1. ZrS (P4/nmm, #129): r2SCAN mean linear thermal expansion (1000 K) 13.3 ppm/K
2. RuC$_{4}$O$_{4}$ (Ibam, #72): r2SCAN and r2SCAN+rVV10 highest polar longitudinal frequency 2099 cm-1